Within EAM (force field), a (100) slab of monoclinic Ni8Co3 (space group C2/m) (11.3 Å slab) is found to have a surface energy of 2.74 J/m2.